PBEsol ΔSCF on r²SCAN+rVV10 geometries run on wurtzite ZnO(10-10) bearing 11.9 F per nm² after fluorination, surface Zn atom (bonded to 2 F and 3 O; 1.3 Å below the adsorbate-free surface's top heavy atom) beside reacted XeF2 (split into FXe (on O) and F (on Zn)), adsorption density 0.75 nm⁻² (remark: its lab check passed, but had no case like this; the surface is metastable, as it has a lower form; other products may be lower) finished: EB(Zn 2p3/2) − EB(substrate Zn 2p3/2) = 0.43 eV
RPBE//rev-vdW-DF2 run on the reaction CH3CH2OH* → CH2CH2OH* + H* on Rh(111) precovered with 1.9 acac per nm², 1.57 nm² cell, acac: acetylacetonate (remark: any barrier to entering the layer is left out) finished: ETS − E(gas-phase reactant) = 1.29 eV
HSE06 run on ZnGaInO4 in P2/m, no. 10, Re substitutional on Ga, Ga and Zn ordered in rows, charge +2, spin 1, about Cs symmetry, nucleus: Re with 5 O at 1.81 to 2.10 Å, part of the defect and with the most spin (remark: transition-metal guests' couplings missed their lab check; the orbital term is left out, and may be large) finished: anisotropic ¹⁸⁷Re hyperfine constant b (A∥ = a + 2b) = 117 MHz
HSE06 ΔSCF on r²SCAN geometries run on non-crystalline In-Ga oxide of metal composition In:Ga = 2:1, O atom (neighbours Ga at 1.85 Å (which has 4 O), In at 2.10 Å (5 O), In at 2.30 Å (5 O); 2.93 Å from the defect) at an O vacancy holding one H (charge -1; as H on metal; the missing O was bonded to 2 In and 2 Ga; nearest metals In at 1.9 Å, Ga at 2.1 Å, In at 2.2 Å, Ga at 2.3 Å and Ga at 3.4 Å) (remark: not checked against measurements; a learned potential made the glass; it may ionize in a larger cell; metals trap two of the electrons, and in HSE06 such forms are almost never as stable as charge +1; includes a lasting rearrangement of the glass; without the cell's charged background, about 0.2 eV higher per unit of positive charge) finished: ΔBE(O 1s) relative to the O mean in the defect-free film = -0.61 eV
HSE06 on r²SCAN geometries run on amorphous In-Ga-Zn oxide (In:Ga:Zn = 4:2:3), In atom (bonded to 6 O; 3.73 Å from the defect) at an O vacancy holding one H (charge -1; as H on metal; the missing O was bonded to 3 In and 1 Zn; nearest metals In at 2.0 Å, In at 2.0 Å, Zn at 2.3 Å, In at 2.7 Å and Zn at 3.2 Å) (remark: such values missed their lab check, which had only other elements; a learned potential made the glass; it may ionize in a larger cell; metals trap two of the electrons, and in HSE06 such forms are almost never as stable as charge +1) finished: C_Q(¹¹⁵In) = -217 MHz
r2SCAN run on non-crystalline In-Zn oxide of metal composition In:Zn = 2:1, O atom (bonded to 4 In; 3.96 Å from the defect) at an O vacancy (charge 0; the missing O was bonded to 3 In; nearest metals In at 1.6 Å, In at 2.0 Å, In at 2.4 Å, Zn at 3.1 Å and In at 3.5 Å) (remark: such values missed their lab check; a learned potential made the glass) finished: ¹⁷O quadrupole coupling constant (C_Q) = -2.51 MHz, ηQ = 0.06
HSE06 ΔSCF on r²SCAN+rVV10 geometries run on bare (001) surface of monoclinic HfO2, surface Hf atom (bonded to 4 O, and to Cl of the adsorbate; 0.8 Å below the adsorbate-free surface's top heavy atom) beside reacted Cl2 (split into Cl (on Hf) and Cl (on O)), adsorption density 0.95 nm⁻² (remark: its lab check passed, but had no case like this; the surface is metastable, as it has a lower form; other products may be lower; less sure for a transition metal in a compound) finished: EB(Hf 4f7/2) − EB(substrate Hf 4f7/2) = -0.05 eV
transition-state theory on RPBE//r²SCAN+rVV10 run on bare InN(11-20), reaction AlCl3(g) → AlCl2* + Cl* (dissociative adsorption; AlCl2 goes to the In atom and Cl to the N atom) at two bonded surface atoms (bare In and bare N), slab model with a 1.40 nm² lateral cell (remark: r2SCAN+rVV10 missed its lab check on barriers; a lower path may exist) finished: log10 of the surface reaction rate constant in s⁻¹, starting from the adsorbed state, at 400 °C = -9.2, log10 of the surface reaction rate constant in s⁻¹, starting from the adsorbed state, at 550 °C = -4.9, log10 of the surface reaction rate constant in s⁻¹, starting from the adsorbed state, at 700 °C = -1.9
LDA run on rutile TiO2 with 1 Sr for Ti and 2 Ta for Ti in 16 formula units, lowest arrangement found, stress-free, space group P1, the ideal rutile cell's axes a ≤ b (remark: not checked against measurements; the rutile cell can't hold a distortion that may lower it; undoped rutile TiO2 comes out much too soft; includes local shifts around the defects) finished: average Ti polar off-centering along a = 0.030 Å, mean polar off-centring of titanium along the b axis = 0.006 Å, mean Ti polar displacement along the c axis = 0.037 Å
HISS run on cubic diamond (C), complex formed by a substitutional S atom and a lattice vacancy, net magnetization 0 μB (q = 0), 1 μB (q = -1) (remark: such values missed their lab check) finished: vertical photoluminescence energy for electron capture at charge 0 = 1.63 eV, optical ionization energy (vertical) for electron detrapping from charge -1 = 2.09 eV, classical (Franck-Condon) emission energy for radiative hole capture at charge -1 = 3.92 eV, vertical hole photoionization energy of the defect in charge state 0 = 4.39 eV
HSE06 on r²SCAN+rVV10 geometries run on zinc blende ZnO with Na on 4.17% of the cation sites and In on 4.17% of the cation sites, stress-free, one quasi-random Zn44Na2In2O48 cell (remark: not checked against measurements) finished: energy relative to the wurtzite-type (B4) structure = 35.4 meV per formula unit
HISS run on Ga_Al defect near the Al2O3/In0.5Ga0.5As(001) interface with cation termination, 6.0 Å into the amorphous Al2O3 from interface 2, the lower cation-terminated (001) face of In0.5Ga0.5As against Al2O3, at a site bonded to 5 O, Fermi level at the VBM of In0.5Ga0.5As, against α-Ga and fcc Al (remark: one site in one model; a hybrid's energy for a metal is a doubtful reference; not checked against measurements) finished: formation energy of the 0 charge state = 3.08 eV
rev-vdW-DF2//r²SCAN+rVV10 run on otherwise adsorbate-free GaN(10-10) slab with an applied in-plane strain of −1.5%, reaction NH3(g) + CH3* → NH2* + CH4(g) (exchange with a surface group; the molecule's H atom bonds to the surface group's C atom, and the rest of the molecule stays on the surface) at a surface Ga atom, N-H at a neighbouring site, 1.28 nm² periodic surface cell (remark: not checked against measurements) finished: pre-reaction adsorption energy, negative when bound = -1.56 eV, energy change on going from the separated reactants to the separated products = -0.43 eV, ΔE_rxn from the separated reactants to the adsorbed products, prior to desorption = -0.64 eV, energy required to desorb the gaseous product = 0.21 eV
PBEsol run on α-cristobalite SiO2(101) with 4.9 single silanols per nm², band of the C-C stretch of CH bonded to two C and Hf (mixed with the bend of CH bonded to two C and Hf; the higher in wavenumber of 2 such; 4 modes per cell) at the reacting site after the step O-Hf(C5H5)2Cl* + H2O → O-Hf(C5H5)2(OH)* + HCl (earlier: HfCp2Cl2 binds at O-H and loses Cl as HCl), 1.6 nm² cell (remark: not checked against measurements; another conformer than in r2SCAN+rVV10; the product may have lower forms; rough, from few k-points) finished: IIR per cell (in-plane, x + y) = 3.5 km/mol
r2SCAN run on amorphous phase of In-Ga-Zn-O with 1:2:1 cation stoichiometry, O atom (bonded to 2 In and 1 Ga; to 3 In and 1 Ga without the defect; 3.09 Å from the defect) at an O vacancy with one H 3.9 Å away (charge -1; as H on metal; the missing O was bonded to 1 In and 2 Ga; the metals nearest to the vacant site are In at 1.4 Å, Ga at 1.7 Å, Zn at 2.2 Å, Ga at 2.8 Å and Zn at 3.6 Å) (remark: such values missed their lab check; a learned potential made the glass; metals trap two of the electrons, and in HSE06 such forms are almost never as stable as charge +1) finished: ¹⁷O quadrupole coupling constant (C_Q) = 3.55 MHz, ηQ = 0.53
LAK on r²SCAN geometries run on non-crystalline In-Zn oxide of metal composition In:Zn = 1:3, Zn atom (bonded to 4 O; 2.38 Å from the defect) at interstitial H (charge +1; as a hydroxyl; nearest metals Zn at 2.4 Å, Zn at 2.5 Å, Zn at 2.7 Å, In at 2.8 Å and Zn at 3.0 Å) (remark: such values missed their lab check; a learned potential made the glass) finished: C_Q (e²qQ/h) of ⁶⁷Zn = 12.1 MHz
ωB97X-D3(BJ) run on the gas-phase oxidative addition Ni(CO)3 + Cl2 → NiCl2(CO)3 finished: Hirshfeld partial charge on the Ni atom of the first reactant = -0.04 e, reactive chlorine–chlorine bond length in the second reactant = 1.98 Å, bond order (Mayer) of the second reactant's Cl-Cl bond involved in the reaction = 1.10, q_Hirshfeld(Cl) at the reaction site in reactant 2 = 0 e
HSE06 on r²SCAN geometries run on GaAs in F-43m, Ti on Ga's site at the Ga core of the 90° Shockley partial, Burgers vector 1/6⟨112⟩, line along ⟨110⟩, glide plane (111), core structure: glide set, with the double-period reconstruction, one defect per 16.0 Å of line (remark: not checked against measurements) finished: most stable charge state at the dislocation core with the Fermi level at mid-gap = 0.00 e, most stable charge state in the bulk with the Fermi level at mid-gap = 0.00 e, charge transition level ε(+1/0) in the bulk, relative to the VBM = 0.29 eV, charge transition level ε(0/-1) in the bulk, relative to the VBM = 1.17 eV
r2SCAN run on amorphous phase of In-Ga-Zn-O with 2:1:3 cation stoichiometry, O atom (bonded to 2 Ga and 2 Zn; 2.73 Å from the defect) at interstitial H (charge +1; as a hydroxyl; nearest metals Ga at 2.2 Å, Zn at 2.4 Å, Zn at 2.6 Å, Ga at 2.9 Å and In at 2.9 Å) (remark: such values missed their lab check; a learned potential made the glass) finished: ¹⁷O quadrupole coupling constant (C_Q) = -2.95 MHz, ηQ = 0.51
PW6B95-D3(BJ)//ωB97X-D3(BJ) run on Ir(Me-amd)(CO)2(g) + CH3(g) → Ir(CH3NC(CH3)NCH2)(CO)2(g) + CH4(g), Me-amd: N,N'-dimethylacetamidinate (remark: the same calculation in ωB97M-V missed its lab check on activation energies) finished: activation enthalpy ΔH‡ at 298 K for the doublet pathway from isolated reactants = 19.7 kJ/mol
HSE06 run on regular Si-Si bond with added S near the interface of SiO2 on Si0.75Ge0.25(001) strained to Si, within Si0.75Ge0.25, 1.6 Å from interface no. 1 (remark: one site in one model; not checked against measurements) finished: binding energy of S relative to a free S atom (positive if bound), charge state 0 before and after binding = 3.50 eV, Eb vs. free S atom (EF = EV of Si0.75Ge0.25, positive when bound) = 3.50 eV, binding energy relative to an isolated S atom with the Fermi level at midgap of Si0.75Ge0.25 (positive = bound) = 3.50 eV, energy gain on capture of a neutral S atom from vacuum (Fermi level at the Si0.75Ge0.25 conduction-band minimum, positive if exothermic) = 3.50 eV
r2SCAN run on •Si≡(Ge,O,Si) dangling bond near the interface of the HfO2/SiO2/Si0.5Ge0.5(001) stack with the Si0.5Ge0.5 strained to Si, 0.4 Å into the Si0.5Ge0.5 from interface 4, the lower (001) face of Si0.5Ge0.5 against SiO2, total charge 0, reaction: Si• + H2O → Si-OH + H (remark: one path at one site in one model; the released atom ends up bonded, not free; not checked against measurements) finished: ΔE = E_final − E_initial = -0.23 eV
rev-vdW-DF2 run on the reaction TiCpCl3* + SiCl3* → TiCpCl2* + SiCl4* on Si-terminated C49-TiSi2(021) (axes a < c < b) (remark: this method missed its lab check; an adsorbed state has a lower form, perhaps behind a barrier; a lower path, on which other bonds change too, may exist) finished: Ea relative to separately adsorbed reactants = 1.52 eV
r²SCAN molecular dynamics run on initially bare Mo(110), then modified (added Cl: 7.2 per nm²), recoil ejection of MoCl2 from the surface, kick along the outward normal to the group MoCl2 as a whole with ligands that it shared with its neighbours, which has 10 Mo-Mo and 4 Cl-Mo bonds to the surface and whose Mo lies 1.90 Å below the highest atom, 0.84 nm² cell at 0 K, one trajectory after a recoil of 9.827 eV finished: Ek of MoCl2 normal to the surface (t = 190.78 fs) = 0.70 eV, Ek of MoCl2 normal to the surface (t = 257.76 fs) = 0.43 eV